WZn6 intermetallic (space group Fm-3m), Ta_W, 1 in every 4 substituted
functional: r2SCAN-L
remark: doubtful: it includes the strain energy of another functional's geometry
substitutional energy: 0.17 eV

ScZnIn (space group P63mc)
functional: GGA-PBEsol
elastic tensor component C33: 121.1 GPa
elastic tensor component C44: 63.53 GPa
ν_VRH: 0.219
speed of sound (longitudinal, polycrystalline): 4.901 km/s
transverse acoustic velocity v_T in polycrystalline form: 2.940 km/s
Debye temperature from elastic constants: 359.8 K

Y4Au5In (space group P4/mmm), (110) surface, 5.0 Å film
functional: GGA-PBEsol
surface formation energy: 0.95 J m⁻²

Nb4InTe4Se4 (space group F-43m)
functional: r2SCAN+SOC
DOS within ~0.4 eV of E_F: 0.606 states/eV per atom

Ti3Pt2NiGe3 (space group P3m1), (11-20) surface, 8.2 Å film
functional: HSE
valence band maximum below the vacuum level: 4.34 eV

Nb6Mo2CoNi3Cu4 (space group Fmm2)
functional: SevenNet-l3i5 (machine-learned potential)
remark: doubtful: it relaxed to a cell whose proportions differ from the given one's by over 8%
ΔH_mix relative to Nb3MoCo2Cu2 (P4mm) and Nb3MoNi2Cu2 (P4mm): -2.607 meV/atom

rubidium tetrachloromanganate(II) (Rb2MnCl4) (space group I4/mmm), O_Cl (next to 1 Mn), 1 in every 16 substituted
functional: HSE
calculated max. energy gap near E_F: 3.084 eV
calculated electronic gap between occupied and empty levels: 3.084 eV
total magnetic moment per cell: 1 Bohr magnetons
maximum local spin moment: 4.587 Bohr magnetons

Hf4CuP (space group P4/mcc), Zn substituting for Cu, 1 in 4
functional: GGA-PBEsol
substitutional energy: -0.12 eV